compound	space group	case	theory	lowest zone-center optical phonon frequency (negative if imaginary) [1/cm]
InAgAu2Cu	P3m1, trigonal	-	r²SCAN	45.58
Ga2SbS4	I4/m, tetragonal	under biaxial strain of +0.8% in the (001) plane	MACE-MPA-0 (machine-learned potential)	-44.17